(100)-oriented monoclinic TiO surface, 16.7 Å film by WC -> WF 2.61 eV; vs experimental value: TiO (phase not stated): work function 4.7 eV (photoemission spectroscopy)
Ge₃Sb₆SeS₂Te₉, sheet by PBEsol -> enthalpy of formation -0.12 eV per atom
(0001)-oriented hexagonal In surface (P6₃/mmc), 13.8 Å film by PBE -> density of states within about 0.2 eV of the Fermi energy 0.585 states/eV per atom
orthorhombic GeSe₂ (Fdd2) by HSE06@PBE -> calculated VBM–CBM gap 2.38 eV; vs experimental value: GeSe2 (amorphous): optical gap 2.2 eV (optical absorption)
ZnNi2O4 (Fd-3m) by CHGNet 0.3.0 (machine-learned potential) -> volume 10.3 A^3/atom
(100)-oriented tetragonal MgSc₂Ga₂ surface (P4/mbm), 7.2 Å film by LDA (remark: doubtful: it includes the strain energy of another functional's geometry) -> E_surf 1.63 J m-2
(101̄0)-oriented hexagonal Ta₂NbP₃ surface (P6̄2m), 4.9 Å film by r²SCAN -> mean nearest-neighbour distance 2.505 Å, slab thickness d between the centres of the outermost atoms 3.823 Å, minimum nearest-neighbour distance 2.485 Å
monoclinic TaSnS₄ (P2/m) by PBE+D3(BJ) -> volume 21.3 A^3/atom
(101̄1)-oriented trigonal CaZn₂Sb₂ surface (P3̄m1), 13.8 Å film by PBE -> mean nearest-neighbour distance 2.769 Å, slab thickness d between the centres of the outermost atoms 11.12 Å, minimum nearest-neighbour distance 2.610 Å
orthorhombic TiSi (Cmmm), Ti-site Zr, 1 in 16 by PBEsol -> a-axis length 3.630 Å, b lattice parameter 4.165 Å, c lattice constant 3.794 Å, average of the 12 shortest interatomic distances from the doping site 2.804 Å, change in cell volume per atom 1.616 %
(001)-oriented B20 MnGe surface, 4.8 Å film by r²SCAN (remark: doubtful: it includes the strain energy of another functional's geometry) -> E_surf 0.88 J m-2
rhombohedral HfTaC₂ (R3̄m) by r²SCAN+D3(BJ)-ATM -> density of states within about 0.4 eV of the Fermi energy 0.256 states/eV per atom